Computed values

compound  space group  system  theory  remark  result
tin-doped ZrO2, antipolar orthorhombic phase (Pbca), dopant concentration 37.5% of cation sites  -  no applied stress, one SQS realization with cell contents Zr20Sn12O64  HSE06 on r2SCAN+rVV10 geometries  not checked against measurements  calculated VBM–CBM gap (counting any defect levels) 4.6 eV
gaseous RuI2(CO)⁻  -  doublet, anion of: carbonyldiiodoruthenium  ωB97X-D3(BJ)  -  Hirshfeld charge on Ru 0.06 e; net charge on each I atom from Hirshfeld population analysis -0.40 e; carbonyl ligand Hirshfeld charge q(CO) -0.26 e; Hirshfeld spin population ρ_spin(Ru) 0.93; Hirshfeld spin density on each iodine atom 0.06; Hirshfeld fragment spin population ρ_spin of the carbonyl ligand -0.05
rock salt AlN with Be on 16.7% of the cation sites and Hf on 16.7% of the cation sites  -  stress-free, one quasi-random Al32Be8Hf8N48 cell  PBEsol  the same calculation in r2SCAN+rVV10 missed its lab check  E − E_wz 149.5 meV per formula unit
clean α-Al2O3(0001) surface  -  surface Al atom (bonded to 3 O, and to F of the adsorbate; 0.5 Å above the adsorbate-free surface's top heavy atom) beside reacted MoF6 (split into F4Mo (on Al and O) and 2 × F (on Al)), θ = 0.73 nm⁻²  HSE06 ΔSCF on r2SCAN+rVV10 geometries  its lab check passed, but had no case like this; other products may be lower  XPS chemical shift of Al 2p3/2 from the substrate component -0.17 eV
amorphous SiO2 bearing 4.1 OH groups per square nanometer  -  Si atom (in Cl2HOSi; bonded to O and 2 Cl, and to O of the surface) of the adsorbed product of the step O-SiCl3* + H2O → O-SiCl2(OH)* + HCl (earlier: SiCl4 binds at O-H and loses Cl as HCl), θ = 0.69 nm⁻²  r2SCAN ΔSCF on r2SCAN+rVV10 geometries  its lab check passed, but had no case like this; one small patch, and a learned potential made the glass; the surface is metastable, as it has a lower form; the product may have lower forms  Si 2p3/2 BE (vs. E_vac of the adsorbate-free surface, one-point calibration to experiment) 109.09 eV; XPS chemical shift of Si 2p3/2 from the substrate component 0.23 eV; initial-state component of the Si 2p3/2 binding energy shift with respect to the substrate line 0.25 eV; ΔBE_final(Si 2p3/2) vs. substrate peak -0.02 eV
otherwise H-covered Si(001)-2×1, with one Sb atom just under the site  -  reaction Si2H6(g) → SiH3* + SiH3* (dissociative adsorption) at the two atoms of one dimer (bare Si and bare Si), 2.36 nm² cell  r2SCAN+rVV10  not checked against measurements  binding energy before reaction (negative if bound) -0.41 eV; reaction energy relative to the separated reactants -1.72 eV
unmodified cobalt (0001)  -  ordered monolayer of the phosphonic acid C8H19O3P (R-PO(OH)2 → RPO3* + H2, R = octyl), Γ = 3.17 molecules nm⁻², 1/cell  optB88-vdW on rev-vdW-DF2 geometries  this kind of calculation missed its lab check; such changes were mostly too negative; noisy by about 0.05 eV  work function shift ΔΦ on coating -1.08 eV
hydrogen interstitial close to the amorphous HfO2/amorphous Al2O3 interface  -  0.8 Å from interface 2 in a-Al2O3, bonded to 1 O for q = +1 and to 2 Hf for q = -1  HISS  one site in one model; a metastable level in HSE06; the H stays a proton, with its electrons on the stack's own atoms; a charge may be bound only by the small cell; its depth differs with its charge; the same calculation in HSE06 missed its lab check  thermodynamic transition level ε(+1/0) relative to the valence band maximum of amorphous HfO2 5.51 eV
HfOF2 in the amorphous phase  -  reaction Hf* + 4 F* + 3 HCl(g) → Hf vacancy + HfFCl3(g) + 3 HF(g) at a top Hf atom (originally bonded to 6 F), cell area 1.39 nm²  HSE06-D3(BJ)//r2SCAN+rVV10  r2SCAN+rVV10 missed its lab check on which materials etch; one site of one small amorphous model  energy of the overall reaction per atom removed 2.92 eV
AlSb (aluminum antimonide)  #216  antiphase boundary with (110) as its boundary plane, p-type, carrier concentration 10×10²⁰ cm⁻³  PBEsol on r2SCAN geometries  not checked against measurements  fault energy per unit area 336 mJ/m²
HgMg2  #62  crystal structure from r2SCAN, cell edges b, a, c in order of increasing length  HSE06  -  areal ballistic conductance for transport normal to the (111) plane 0.601 ×10¹⁵ S/m²
amorphous 2:1:2 indium-gallium-zinc oxide  -  O atom (neighbours Ga at 1.81 Å (which has 5 O), Ga at 1.83 Å (3 O), Zn at 2.04 Å (5 O); 2.73 Å from the defect) at an O vacancy (charge +1; the missing O was bonded to 1 In and 2 Ga; nearest metals Ga at 1.6 Å, Ga at 2.0 Å, In at 2.5 Å, Zn at 3.4 Å and Zn at 3.5 Å)  HSE06 on r2SCAN geometries  a learned potential made the glass; the structure isn't a minimum in HSE06; it may ionize in a larger cell; this form is never the stable one in HSE06  atomic s spin population ρ_s in the PAW sphere 0.006 electrons; atomic p spin population (PAW sphere) 0.048 electrons
InAl7N8  Cm  P on Al's site, an ordered alloy, on the 2a site with 4 N neighbours at a mean 1.91 Å, with the pure elements as reservoirs  r2SCAN with HSE06 band edges  not checked against measurements  formation energy with the Fermi level at midgap 2.96 eV; thermodynamically stable charge state at E_F = E_VBM + E_g/2 2 e
the gas-phase silylation Al(CH3)2Cl + Si2H6 → Al(SiH3)(CH3)2 + SiH3Cl  -  -  PBE0-D3(BJ)//ωB97X-D3(BJ)  not checked against measurements  singlet TS enthalpy relative to isolated reactants (T = 298 K) 123.6 kJ/mol
the reaction CHCO* → CHC* + O* on W(110)  -  -  harmonic transition-state theory on RPBE//rev-vdW-DF2  -  log10 of the rate constant of the forward reaction in s⁻¹ at 200 °C 3.6; log10 of the rate constant of the forward reaction in s⁻¹ at 300 °C 5.2; log10 of the rate constant of the forward reaction in s⁻¹ at 400 °C 6.4; log10 of the reverse rate constant in s⁻¹ at 300 °C, per site at unit coverages -11.3
the gas-phase dissociative electron attachment e⁻ + SnF3(OH) → SnF2(OH)⁻ + F  -  -  ωB97M-V//ωB97X-D3(BJ)  not checked against measurements  0 K thermochemical limit for the reaction 0.85 eV